SnHoRbBr6 (No. 149) was studied in r²SCAN+rVV10, where its mean atomic volume equals 37.9 Å³/atom.